## Ti substituting for Si at the coincidence interface of Si-terminated CoSi2(111) with Si-terminated 3C-SiC(111), most stable site, one solute atom per 1.10 nm², matched at 9:13 surface cells, rotated by 13.9°, SiC strained by 1.5% and 1.5%
r2SCAN meta-GGA results
remark: an idealized interface, with no sites tried inside the SiC
minimum Ti-Co distance from the solute: 2.38 Å
minimum Ti-Si distance from the solute: 2.60 Å
Bader partial charge of the Ti impurity atom: 1.42 e
volume of the Voronoi polyhedron around the Ti solute: 13.9 Å^3